Pb2Ni(PO4)2 [P21/c] by r2SCAN+U → conduction-band effective mass at 16° from [101] 4.6 m₀, me*[010] 8.7 m₀, conduction-band effective mass at 10° from [10−1] 9.4 m₀
rhombohedral Ni2Co7Y3 [R-3m] by DFT-r2SCAN → average Bader volume of Y 14.3 Å3, average Bader volume of Co 14.8 Å3, average Bader volume of Ni 13.6 Å3
orthorhombic GaAg3La2 [Imm2] by DFT-r2SCAN → resistivity–mean free path product along the worst axis 28.4 ×10⁻¹⁶ Ω m²
tetragonal SnIn2Se4 [P-42m] by r2SCAN+rVV10 → mean Bader effective charge QB of In 1.12 e, mean Bader effective charge QB of Sn 0.92 e, mean Bader effective charge QB of Se -0.79 e
tetragonal Ru4EuLaSi4 [P4/mmm] by DFT-r2SCAN → N(EF) 0.65 per eV per atom
A-site-ordered perovskite Cr4Cu3BiO12 by r2SCAN+U → shear modulus 118 GPa, Young's modulus of elasticity 301 GPa, Poisson's ratio 0.28, crystal density 6.81 g/cm3, hydrostatic bulk modulus 225 GPa, universal anisotropy 0.05
TaMo5 [P4/mmm] by DFT-r2SCAN → density of states at the Fermi energy including spin-orbit interaction 0.50 per eV per atom
monoclinic TiCo2Se3 [P21/m] by r2SCAN+rVV10 → maximum spin moment within an atomic sphere 1.85 Bohr magnetons